DFT results

- Hf4ZrN5 (Immm, no. 71): GGA-PBEsol DOS within ~0.4 eV of E_F 0.291 states/eV per atom